Calculated properties

Compound, Symmetry, System, Method, Result
LaPdInGa2, I-4m2, -, PBEsol, density of states within about 0.2 eV of the Fermi level 0.433 states/eV per atom; shear modulus (Hill average) 42.76 GPa; Young's modulus (Hill average) 111.1 GPa; elastic constant C11 135.6 GPa; elastic constant C12 60.01 GPa; elastic constant C13 74.10 GPa
AlGa2YN4, No. 25, -, PBEsol, lowest optical phonon at the zone centre (negative if imaginary) 118.5 cm⁻¹; mean electronic relative permittivity 6.419; long-wavelength refractive index (mean over directions) 2.534
Ta2Ti2GeSi, P4mm, -, PET-OMat-S (machine-learned potential), shear modulus (Hill average) 79.73 GPa; Young's modulus (Hill average) 205.8 GPa; elastic constant C11 228.8 GPa; elastic constant C12 157.4 GPa; elastic constant C13 93.63 GPa; elastic constant C33 329.1 GPa
AlHfC2, No. 123, under uniaxial strain of -1.2% in the [001] direction, HSE06, computed band gap 0.00 eV